First-principles data

Compound & Space group & Theory & Result \\
\hline
RbPCl4 & C2/m & r²SCAN+rVV10 shifted to the HSE06 gap & long-wavelength refractive index 1.72; clamped-ion dielectric permittivity ε(∞) 2.95; index of refraction at 589 nm 1.76; long-wavelength birefringence 0.101; Δn at 589 nm 0.118; Abbe value 26 \\
CaAc2CoO6 & P2_1/c, monoclinic & r²SCAN+U shifted to the HSE06 gap & long-wavelength refractive index 2.23; clamped-ion dielectric permittivity ε(∞) 4.98; index of refraction at 589 nm 2.33; long-wavelength birefringence 0.025; Δn at 589 nm 0.033; Abbe value 14 \\
Na3LaY2Te6 & C2/m, monoclinic & r²SCAN shifted to the HSE06 gap + SOC & long-wavelength refractive index 2.59; clamped-ion dielectric permittivity ε(∞) 6.69; index of refraction at 589 nm 2.93; long-wavelength birefringence 0.155; Δn at 589 nm 0.285; lowest photon energy with direct absorption coefficient α_dir ≥ 1 μm⁻¹ 2.59 eV \\
Y4MnOS6 & P6_3mc, hexagonal & r²SCAN shifted to the HSE06 gap & long-wavelength refractive index 2.50; clamped-ion dielectric permittivity ε(∞) 6.23; index of refraction at 589 nm 2.62; long-wavelength birefringence 0.051; Δn at 589 nm 0.068; Abbe value 16 \\
C8H10N4OS2 & P21 & r²SCAN+rVV10 shifted to the HSE06 gap & long-wavelength refractive index 1.85; clamped-ion dielectric permittivity ε(∞) 3.43; index of refraction at 589 nm 1.92; long-wavelength birefringence 0.295; Δn at 589 nm 0.357; lowest photon energy with direct absorption coefficient α_dir ≥ 1 μm⁻¹ 2.86 eV \\
C14H18O10S2 & P-1, triclinic & r²SCAN+rVV10 shifted to the HSE06 gap & long-wavelength refractive index 1.67; clamped-ion dielectric permittivity ε(∞) 2.80; index of refraction at 589 nm 1.71; long-wavelength birefringence 0.202; Δn at 589 nm 0.225; Abbe value 29 \\
YNbNi2Sn2 & Pmn2_1, orthorhombic & r²SCAN shifted to the HSE06 gap & long-wavelength refractive index 4.71; clamped-ion dielectric permittivity ε(∞) 22.1; index of refraction at 589 nm 5.10; long-wavelength birefringence 0.026; Δn at 589 nm 0.337; lowest photon energy with direct absorption coefficient α_dir ≥ 1 μm⁻¹ 0.90 eV \\
CsLiMgS2 & I-4m2, tetragonal & r²SCAN+rVV10 shifted to the HSE06 gap & long-wavelength refractive index 1.94; clamped-ion dielectric permittivity ε(∞) 3.76; index of refraction at 589 nm 1.99; long-wavelength birefringence 0.010; Δn at 589 nm 0.010; Abbe value 26 \\
PbMn2SnO6 & R3 & r²SCAN+U shifted to the HSE06 gap & long-wavelength refractive index 2.64; clamped-ion dielectric permittivity ε(∞) 6.96; index of refraction at 589 nm 3.30; long-wavelength birefringence 0.074; Δn at 589 nm 0.193; lowest photon energy with direct absorption coefficient α_dir ≥ 1 μm⁻¹ 1.72 eV \\
InUF6 & Fm-3m, cubic & r²SCAN+U shifted to the HSE06 gap & long-wavelength refractive index 1.57; clamped-ion dielectric permittivity ε(∞) 2.45; index of refraction at 589 nm 1.65; Abbe value 7.1; lowest photon energy with direct absorption coefficient α_dir ≥ 1 μm⁻¹ 3.22 eV; computed onset–gap separation (E_onset − E_gap) 0.08 eV \\
Cs2Rb2HgP2 & R-3m, rhombohedral & r²SCAN+rVV10 shifted to the HSE06 gap & long-wavelength refractive index 2.29; clamped-ion dielectric permittivity ε(∞) 5.26; index of refraction at 589 nm 2.76; long-wavelength birefringence 0.474; Δn at 589 nm 0.844; lowest photon energy with direct absorption coefficient α_dir ≥ 1 μm⁻¹ 2.31 eV \\
PbReO4Cl & C2/m, monoclinic & r²SCAN+rVV10 shifted to the HSE06 gap & long-wavelength refractive index 1.97; clamped-ion dielectric permittivity ε(∞) 3.90; index of refraction at 589 nm 2.03; long-wavelength birefringence 0.111; Δn at 589 nm 0.125; Abbe value 22 \\
Ac2Ta2O7Cl2 & C2/m & r²SCAN shifted to the HSE06 gap & long-wavelength refractive index 2.05; clamped-ion dielectric permittivity ε(∞) 4.19; index of refraction at 589 nm 2.09; long-wavelength birefringence 0.032; Δn at 589 nm 0.039; Abbe value 36 \\
VCrGa & I4mm & r²SCAN shifted to the HSE06 gap & long-wavelength refractive index 4.42; clamped-ion dielectric permittivity ε(∞) 19.5; index of refraction at 589 nm 5.86; long-wavelength birefringence 0.205; Δn at 589 nm 0.733; lowest photon energy with direct absorption coefficient α_dir ≥ 1 μm⁻¹ 1.62 eV \\
As2TeSe2 & R-3m & r²SCAN+rVV10 shifted to the HSE06 gap & long-wavelength refractive index 6.21; clamped-ion dielectric permittivity ε(∞) 38.6; index of refraction at 589 nm 6.80; long-wavelength birefringence 0.579; Δn at 589 nm 1.112; lowest photon energy with direct absorption coefficient α_dir ≥ 1 μm⁻¹ 0.64 eV \\
V2OF5 & P1, triclinic & r²SCAN+U shifted to the HSE06 gap & long-wavelength refractive index 1.84; clamped-ion dielectric permittivity ε(∞) 3.38; index of refraction at 589 nm 1.96; long-wavelength birefringence 0.522; Δn at 589 nm 0.697; Abbe value 6.9 \\
SrZnSnF6 & P312, trigonal & r²SCAN shifted to the HSE06 gap & long-wavelength refractive index 1.63; clamped-ion dielectric permittivity ε(∞) 2.66; index of refraction at 589 nm 1.66; long-wavelength birefringence 0.016; Δn at 589 nm 0.015; Abbe value 29 \\
RaPbZrTiO6 & P4mm, tetragonal & r²SCAN shifted to the HSE06 gap & long-wavelength refractive index 2.20; clamped-ion dielectric permittivity ε(∞) 4.85; index of refraction at 589 nm 2.26; long-wavelength birefringence 0.004; Δn at 589 nm 0.010; Abbe value 27 \\
C6H10AuCl & P41 & r²SCAN+rVV10 shifted to the HSE06 gap & long-wavelength refractive index 1.77; clamped-ion dielectric permittivity ε(∞) 3.14; index of refraction at 589 nm 1.81; long-wavelength birefringence 0.092; Δn at 589 nm 0.098; Abbe value 31 \\
SrMgGe2O6 & C2/c, monoclinic & r²SCAN shifted to the HSE06 gap & long-wavelength refractive index 1.67; clamped-ion dielectric permittivity ε(∞) 2.78; index of refraction at 589 nm 1.69; long-wavelength birefringence 0.037; Δn at 589 nm 0.038; Abbe value 48 \\
Li4MnFe3O8 & C2/m, monoclinic & r²SCAN+U shifted to the HSE06 gap & long-wavelength refractive index 2.12; clamped-ion dielectric permittivity ε(∞) 4.49; index of refraction at 589 nm 2.28; long-wavelength birefringence 0.278; Δn at 589 nm 0.432; lowest photon energy with direct absorption coefficient α_dir ≥ 1 μm⁻¹ 2.33 eV \\
Ba2SrO3 & Fddd & r²SCAN shifted to the HSE06 gap & long-wavelength refractive index 1.90; clamped-ion dielectric permittivity ε(∞) 3.60; index of refraction at 589 nm 1.94; long-wavelength birefringence 0.002; Δn at 589 nm 0.002; Abbe value 29 \\
Ge7Si9 & P1 & r²SCAN shifted to the HSE06 gap & long-wavelength refractive index 3.50; clamped-ion dielectric permittivity ε(∞) 12.2; index of refraction at 589 nm 4.10; long-wavelength birefringence 0.007; Δn at 589 nm 0.033; lowest photon energy with direct absorption coefficient α_dir ≥ 1 μm⁻¹ 2.35 eV \\
Cs3La2TbTe6 & C2/m & r²SCAN+rVV10 shifted to the HSE06 gap & long-wavelength refractive index 2.43; clamped-ion dielectric permittivity ε(∞) 5.88; index of refraction at 589 nm 2.71; long-wavelength birefringence 0.114; Δn at 589 nm 0.206; lowest photon energy with direct absorption coefficient α_dir ≥ 1 μm⁻¹ 2.69 eV \\